Calculated properties

[harmonic transition-state theory on rev-vdW-DF2] reaction Rh(cod)(Cp)* → Rh(cyclo[CH2CH2CHCHCH2CHCHCH])(Cp)* + H* on Rh(211) precovered with 7.3 CO per nm², 1.78 nm² cell, cod: 1,5-cyclooctadiene (remark: this method missed its lab check on clean surfaces' barriers; an adsorbate's ring lies on the surface, and has nearly left its metal; the barrier may be far too high, as the path may not begin at the reactant's lowest pose; may be too fast, as any rise to the separated fragments isn't counted): log10(kf/s⁻¹) at 200 °C = 5.5, log10(kf/s⁻¹) at 300 °C = 6.7, log10(kf/s⁻¹) at 400 °C = 7.6
[harmonic transition-state theory on rev-vdW-DF2] the reaction NH3* + Cl* → NH2* + HCl* on Mo(321) precovered with 7.2 Cl per nm², 1.11 nm² cell (remark: this method missed its lab check on clean surfaces' barriers; the barrier may be too high, as the path starts above the reactants' lowest state; the layer rearranges into a higher form than its reference, and a lower one may exist): log10 of the forward rate constant in site⁻¹ s⁻¹ at 200 °C and unit coverages = -6.9, log10 of the forward rate constant in site⁻¹ s⁻¹ at 300 °C and unit coverages = -3.5, log10 of the forward rate constant in site⁻¹ s⁻¹ at 400 °C and unit coverages = -1.1, lg(k_rev/s⁻¹) at 300 °C, site-normalised, unit coverages = 5.8